Computed values

Compound & Space group & Method & Result & experimental value \\
\hline
monoclinic Cs$_2$H$_4$Mg & C2/m, No. 12 & r2SCAN & density ρ 2.94 g/cm^3; energy relative to the most stable decomposition products 26 meV/atom; cohesive energy (E$_{coh}$) 2.08 eV atom⁻¹ & - \\
monoclinic MoNaO$_6$Ta & Cm, No. 8 & r2SCAN+rVV10 & density ρ 5.48 g/cm^3; energy relative to the most stable decomposition products 73 meV/atom; cohesive energy (E$_{coh}$) 6.12 eV atom⁻¹ & - \\
Ba2IrNbO6 & P4/mmm & r2SCAN & density ρ 8.11 g/cm^3; energy relative to the most stable decomposition products 57 meV/atom; cohesive energy (E$_{coh}$) 6.04 eV atom⁻¹ & - \\
triclinic O$_{13}$TeTl$_2$V$_4$ & P1, No. 1 & r2SCAN & density ρ 4.78 g/cm^3; energy relative to the most stable decomposition products 42 meV/atom; cohesive energy (E$_{coh}$) 5.15 eV atom⁻¹ & - \\
tetragonal BeCoNiSi & P4$_2$/mmc, No. 131 & r2SCAN & density ρ 6.64 g/cm^3; energy relative to the most stable decomposition products 1 meV/atom; cohesive energy (E$_{coh}$) 4.97 eV atom⁻¹; DOS(E$_F$) 0.25 per eV per atom & - \\
tetragonal FeIr$_4$ & I4/mmm, No. 139 & r2SCAN & density ρ 19.84 g/cm^3; energy relative to the most stable decomposition products 47 meV/atom; cohesive energy (E$_{coh}$) 6.68 eV atom⁻¹; DOS(E$_F$) 0.78 per eV per atom & - \\
cubic Na$_3$SbSe$_3$ & P2$_1$3, No. 198 & r2SCAN & density ρ 3.88 g/cm^3; energy relative to the most stable decomposition products -21 meV/atom; cohesive energy (E$_{coh}$) 2.90 eV atom⁻¹ & - \\
cubic AsF$_6$Na & Pn$\bar{3}$, No. 201 & r2SCAN+rVV10 & density ρ 3.15 g/cm^3; energy relative to the most stable decomposition products 11 meV/atom; cohesive energy (E$_{coh}$) 3.80 eV atom⁻¹ & - \\
tetragonal La$_2$O$_4$Te$_3$Th$_2$ & I4/mmm, No. 139 & r2SCAN & density ρ 8.03 g/cm^3; energy relative to the most stable decomposition products 67 meV/atom; cohesive energy (E$_{coh}$) 6.52 eV atom⁻¹ & - \\
KSi2P3 & C2/c & r2SCAN+rVV10 & density ρ 2.34 g/cm^3; energy relative to the most stable decomposition products -86 meV/atom; cohesive energy (E$_{coh}$) 3.97 eV atom⁻¹ & - \\
orthorhombic Cs$_2$HfS$_2$Se & Cmcm, No. 63 & r2SCAN+rVV10 & density ρ 4.84 g/cm^3; cohesive energy (E$_{coh}$) 4.60 eV atom⁻¹ & - \\
monoclinic Ca$_4$IrN$_3$ & P2$_1$/m, No. 11 & r2SCAN+rVV10 & density ρ 4.61 g/cm^3; energy relative to the most stable decomposition products 19 meV/atom; cohesive energy (E$_{coh}$) 4.75 eV atom⁻¹; DOS(E$_F$) 0.10 per eV per atom & - \\
triclinic C$_4$K$_3$N$_4$O$_2$Tc & P$\bar{1}$, No. 2 & r2SCAN+rVV10 & density ρ 2.25 g/cm^3; cohesive energy (E$_{coh}$) 5.24 eV atom⁻¹ & - \\
cubic perovskite BiKO$_3$ & - & r2SCAN & density ρ 6.66 g/cm^3; energy relative to the most stable decomposition products 74 meV/atom; cohesive energy (E$_{coh}$) 3.55 eV atom⁻¹; DOS(E$_F$) 0.40 per eV per atom & - \\
NbTe4I & C2/m & r2SCAN+D4 & density ρ 5.85 g/cm^3; energy relative to the most stable decomposition products 12 meV/atom & - \\
rhombohedral In$_4$S$_4$SeZn & R3m, No. 160 & r2SCAN+rVV10 & density ρ 4.70 g/cm^3; energy relative to the most stable decomposition products 81 meV/atom; cohesive energy (E$_{coh}$) 3.40 eV atom⁻¹ & - \\
rhombohedral Cl$_3$CsSi & R3m, No. 160 & r2SCAN+rVV10 & density ρ 2.85 g/cm^3; energy relative to the most stable decomposition products 182 meV/atom; cohesive energy (E$_{coh}$) 3.42 eV atom⁻¹ & - \\
orthorhombic B$_4$ScV & Pmmm, No. 47 & r2SCAN & density ρ 4.35 g/cm^3; energy relative to the most stable decomposition products 30 meV/atom; cohesive energy (E$_{coh}$) 6.43 eV atom⁻¹; DOS(E$_F$) 0.11 per eV per atom & - \\
Ca2NF & I41/amd & r2SCAN+rVV10 & density ρ 3.12 g/cm^3; energy relative to the most stable decomposition products -81 meV/atom; cohesive energy (E$_{coh}$) 4.85 eV atom⁻¹ & - \\
hexagonal Cd$_2$Mg$_6$Rh & P$\bar{6}$2m, No. 189 & PBEsol & density ρ 4.42 g/cm^3; DOS(E$_F$) 0.36 per eV per atom & - \\
cubic PtSnZn & F$\bar{4}$3m, No. 216 & r2SCAN & density ρ 10.75 g/cm^3; energy relative to the most stable decomposition products 8 meV/atom; cohesive energy (E$_{coh}$) 3.96 eV atom⁻¹; DOS(E$_F$) 0.36 per eV per atom & - \\
tetragonal Ag$_2$Sn$_2$Sr & I4/mmm, No. 139 & r2SCAN & density ρ 7.00 g/cm^3; energy relative to the most stable decomposition products -13 meV/atom; cohesive energy (E$_{coh}$) 3.19 eV atom⁻¹; DOS(E$_F$) 0.32 per eV per atom & - \\
tetragonal N$_2$OScZr$_2$ & I4/mmm, No. 139 & PBE & density ρ 6.32 g/cm^3; energy relative to the most stable decomposition products 45 meV/atom; cohesive energy (E$_{coh}$) 7.16 eV atom⁻¹; DOS(E$_F$) 0.31 per eV per atom & - \\
wurtzite-kesterite Cu$_2$S$_4$SiZn & - & r2SCAN+rVV10 & density ρ 4.08 g/cm^3; energy relative to the most stable decomposition products -18 meV/atom; cohesive energy (E$_{coh}$) 4.06 eV atom⁻¹ & Cu2S4SiZn (orthorhombic, Pmn21): density 3.964 g/cm³ (calculated from X-ray cell) \\
Zn3InGaS5 & R3m & r2SCAN+rVV10 & density ρ 4.49 g/cm^3; energy relative to the most stable decomposition products 108 meV/atom; cohesive energy (E$_{coh}$) 3.38 eV atom⁻¹ & - \\
orthorhombic Be$_2$O$_3$Rb$_2$ & Immm, No. 71 & r2SCAN+rVV10 & density ρ 2.97 g/cm^3; cohesive energy (E$_{coh}$) 4.84 eV atom⁻¹ & - \\
trigonal H$_3$Rh$_2$ & P$\bar{3}$m1, No. 164 & r2SCAN & density ρ 9.50 g/cm^3; energy relative to the most stable decomposition products 80 meV/atom; cohesive energy (E$_{coh}$) 3.52 eV atom⁻¹; DOS(E$_F$) 0.58 per eV per atom & - \\
Pb4PtS3 & Pm-3m & r2SCAN & density ρ 9.25 g/cm^3; energy relative to the most stable decomposition products 71 meV/atom; cohesive energy (E$_{coh}$) 3.73 eV atom⁻¹; DOS(E$_F$) 0.10 per eV per atom & - \\
CsCl-type TcTi & - & PBEsol & density ρ 8.38 g/cm^3; DOS(E$_F$) 0.79 per eV per atom & - \\
cubic BaCoH$_6$Na & F$\bar{4}$3m, No. 216 & r2SCAN & density ρ 3.44 g/cm^3; energy relative to the most stable decomposition products -26 meV/atom; cohesive energy (E$_{coh}$) 2.88 eV atom⁻¹ & - \\
Be(N3)2 & P42/m & r2SCAN+rVV10 & density ρ 1.70 g/cm^3; energy relative to the most stable decomposition products 472 meV/atom; cohesive energy (E$_{coh}$) 4.53 eV atom⁻¹ & - \\
trigonal Al$_2$Ge$_2$La & P$\bar{3}$m1, No. 164 & r2SCAN+rVV10 & density ρ 5.04 g/cm^3; energy relative to the most stable decomposition products -30 meV/atom; cohesive energy (E$_{coh}$) 4.52 eV atom⁻¹; DOS(E$_F$) 0.35 per eV per atom & - \\